B_i diffusion in alpha-cobalt (path: the lowest for long-range travel within one plane) was studied in PBEsol (remark: the same calculation in RPBE missed its lab check), where its migration volume (positive if pressure raises the barrier) equals 1.3 Å³, its slope of the migration barrier with tensile biaxial strain in the (001) plane equals 51 meV/%, its slope of the migration barrier with tensile strain under uniaxial stress along [100] (minimum over orientations) equals 11 meV/% and its slope of the migration barrier with tensile strain under uniaxial stress along [100] (maximum over orientations) equals 17 meV/%.

Within ωB97M-V//ωB97X-D3(BJ), gaseous Ga(iPr)2 (name: diisopropylgallium) is found to have a Ga 4p share of the orbital emptied by vertical ionization of 43 %, a C 2p share of the orbital emptied by vertical ionization of 22 %, a Ga 4s share of the orbital emptied by vertical ionization of 19 %, a H 1s share of the orbital emptied by vertical ionization of 6 %, a share of the orbital emptied by vertical ionization that lies outside the free atoms' occupied shells of 6 % and a root-mean-square radius of the orbital emptied by vertical ionization of 2.0 Å.

Within ωB97M-V//r2SCAN+rVV10, atomic F adsorbed on amorphous Si2N2O with 1.7 NH2, 3.4 OH and 3.4 NH per nm² (coverage of 0.85 × 10¹⁴ cm⁻²) (remark: not checked against measurements; one small patch, and a learned potential made the glass; the surface is metastable, as it has a lower form; a bond of the surface opens) is found to have an adsorption energy (negative if bound) of -3.26 eV and an adsorption energy (against half a free F2 molecule) of -2.44 eV.

Within r2SCAN+rVV10 on rescaled rev-vdW-DF2 geometries, In in place of one Si atom 2.7 Å below the Si-terminated IrSi(011) surface (axes b < a < c) (remark: the same calculation in rev-vdW-DF2 missed its lab check on pure metals) is found to have a substitution energy (In taken from gaseous InH3 minus 3/2 H2, Si returned to solid Si) of -0.15 eV.

Within rev-vdW-DF2//r2SCAN+rVV10, the reaction Zn* + 2 F* + 2 Al(CH3)3(g) → Zn vacancy + Zn(CH3)2(g) + 2 AlF(CH3)2(g) at a top Zn atom (originally bonded to 5 F) on (110) surface of ZnF2 (simulation cell with a 1.65 nm² cross-section parallel to the surface) (remark: r2SCAN+rVV10 missed its lab check on which materials etch) is found to have an overall reaction energy per atom removed of 0.57 eV.

an isolated W adatom on W(110) (unreacted on the surface) was studied in RPBE (remark: the same calculation in r2SCAN+rVV10 missed its lab check), where its binding energy against the free atom (positive if bound) equals 6.43 eV.

Within r2SCAN on r2SCAN+rVV10 geometries, intact adsorbed acetone on α-cristobalite SiO2(101) surface with 4.9 single silanol groups per nm² (coverage 0.61 × 10¹⁴ cm⁻²) is found to have a shift of the vacuum level by the adsorbate (relative to the adsorbate-free surface) of -0.57 eV.

Within HSE06, a V_Si center in hafnium orthosilicate (HfSiO4) (I4_1/amd, No. 141) (charge -3, spin 1/2, about Cs symmetry, nucleus: Si with 4 O at 1.62 to 1.63 Å, 3.73 Å from the atom with the most spin) (remark: this charge is never the stable one) is found to have a net spin on the atom (in its Voronoi cell) of 0.010 electrons, a net s spin on the atom (in its PAW sphere) of 0.003 electrons, a net p spin on the atom (in its PAW sphere) of 0.006 electrons and a net d spin on the atom (in its PAW sphere) of 0.002 electrons.